Computed values

Formula; Symmetry; Theory; Bulk modulus of elasticity [GPa]
Ba2Al2O5; Imma; r2SCAN; 128
Cl5 Cs1 Sn2; I4/mcm; r2SCAN+rVV10; 15